crystal & symmetry & method & strain at the best match to Si(001) that keeps its symmetry [%] & strain at the best simple match to Si(001) that keeps its symmetry [%] & strain at the best simple match to Si(001) [%] \\
\hline
BaZrN₂ (barium zirconium nitride) & P4/nmm & r²SCAN+rVV10 & 7.6 & 7.62 & 7.6 \\